Simulation summary

Li9MnF10 [Cmmm, No. 65]
functional: HSE06
enthalpy of formation: -2.93 eV/atom

Sb3Te7 [C2]
functional: r2SCAN+rVV10
enthalpy of formation: -0.09 eV/atom

GaMo3O6 [R-3, No. 148]
functional: r²SCAN
enthalpy of formation: -1.88 eV/atom

Sc2SiSe5 [C2/m, No. 12]
functional: r2SCAN+rVV10
enthalpy of formation: -1.42 eV/atom

In6O8(O2) [P2_1/c, No. 14]
functional: r²SCAN
enthalpy of formation: -1.64 eV/atom

NaSnAs [P6_3mc, No. 186]
functional: r²SCAN
enthalpy of formation: -0.42 eV/atom

BaMnTaN3 [P2_1/c, No. 14]
functional: r²SCAN
enthalpy of formation: -1.12 eV/atom

Mg2Ga2O5 [P-1]
functional: r²SCAN
enthalpy of formation: -2.50 eV/atom

La2YCuO5 [C2/m, No. 12]
functional: r²SCAN
enthalpy of formation: -3.12 eV/atom

Ag2GaIO6 [R-3, No. 148]
functional: r2SCAN+rVV10
enthalpy of formation: -0.66 eV/atom

YSi2N3 [Pnna, No. 52]
functional: r²SCAN
enthalpy of formation: -1.38 eV/atom

CaC2As2 [P-1, No. 2]
functional: r2SCAN+rVV10
enthalpy of formation: -0.48 eV/atom

AgPtAuO2 [P2/m]
functional: r²SCAN
enthalpy of formation: -0.36 eV/atom

Ga3VO6 [Cm, No. 8]
functional: r2SCAN+U
enthalpy of formation: -2.26 eV/atom

La3ScS6 [Pmc2_1, No. 26], ISPIN = 1
functional: r2SCAN+rVV10
enthalpy of formation: -2.46 eV/atom

Y3RuSb6 [P2_1, No. 4]
functional: r2SCAN+rVV10
enthalpy of formation: -0.86 eV/atom

Ni3In2O6 [C2/m]
functional: r2SCAN+U
enthalpy of formation: -1.45 eV/atom

TaCo3B2 [P63/mmc]
functional: r²SCAN
enthalpy of formation: -0.38 eV/atom

Ta2As3 [C2/m]
functional: r²SCAN
enthalpy of formation: -0.52 eV/atom

Ca2(C2O4)(O2) [C2/m, No. 12]
functional: r²SCAN
enthalpy of formation: -1.96 eV/atom
lab value: CaCO3 (R-3c): formation enthalpy = -1206.9 kJ/mol, or -2.5017 eV/atom (298 K)

Ge3Se7 [Cc, No. 9]
functional: r2SCAN+rVV10
enthalpy of formation: -0.20 eV/atom

WNi3P5 [C2/m, No. 12]
functional: r2SCAN+rVV10
enthalpy of formation: -0.36 eV/atom

MgTiTe [P4/nmm, No. 129]
functional: r2SCAN+rVV10
enthalpy of formation: -0.46 eV/atom

K3SmSb2 [Ibam]
functional: r2SCAN+rVV10
enthalpy of formation: -0.79 eV/atom